{"compound": "K4NiP2", "space_group": "R-3m", "system": "on the lattice of K4PtP2", "method": "hybrid DFT (HSE06)", "theoretical band gap [eV]": 1.62}
{"compound": "Ag₂HgGeO₄", "space_group": "Aem2, #39", "method": "DFT (r2SCAN)", "theoretical band gap [eV]": 0.00}
{"compound": "ZrIr₆Al", "space_group": "P4/mmm, #123", "system": "uniaxial strain ∥ [001]: +1%", "method": "hybrid DFT (HSE06)", "theoretical band gap [eV]": 0.00}
{"compound": "CH₃Cl", "space_group": "P2₁/c, #14", "method": "HSE06+D3(BJ)", "theoretical band gap [eV]": 6.88}
{"compound": "Ni₂Ge", "space_group": "P6₃/mmc, #194", "method": "SCAN", "theoretical band gap [eV]": 0.00}
{"compound": "CaInAlSe4", "space_group": "I-4", "system": "+1% biaxial strain in the (100) plane", "method": "DFT (LDA)", "theoretical band gap [eV]": 2.06}
{"compound": "CsRbAg₆Te₄", "space_group": "C2/m, #12", "system": "uniaxial strain ∥ [001]: +1.6%", "method": "DFT (r2SCAN)", "theoretical band gap [eV]": 2.03}
{"compound": "Ti₄Mn₂Ir₄NiPtAl₄", "space_group": "I4̄2m, #121", "system": "fixed Hf₄Mn₂Ir₄NiPtAl₄ cell", "method": "AM05", "theoretical band gap [eV]": 0.00}
{"compound": "MnBiO4", "space_group": "I41/amd", "system": "spins parallel", "method": "r2SCAN0", "theoretical band gap [eV]": 1.30}
{"compound": "Ca4Zn2Al", "space_group": "R-3m", "method": "LDA (VWN)", "theoretical band gap [eV]": 0.00}
{"compound": "orthorhombic LaInO₃", "method": "HSE06@PBE", "theoretical band gap [eV]": 4.25}
{"compound": "CoBi2O6", "space_group": "P-31m", "method": "PBEsol+DMFT", "theoretical band gap [eV]": 0.25}